Crystal & Case & Theory & Remark & Smallest-magnitude principal ¹⁷⁵Lu hyperfine value [MHz] & Principal ¹⁷⁵Lu hyperfine value (middle in size) [MHz] & Principal ¹⁷⁵Lu hyperfine value (largest in size) [MHz] \\
\hline
m-hafnium dioxide & Si-Lu pair (Si(Hf)–Lu(Hf)), charge 0, spin 1/2, about C1 symmetry, nucleus: Lu with 7 O at 2.13 to 2.85 Å, part of the defect, 4.64 Å from the atom with the most spin & DFT-HSE06 & a lower, rearranged state exists; the isotropic part lacks core polarization & 4.46 & 4.69 & 13.3 \\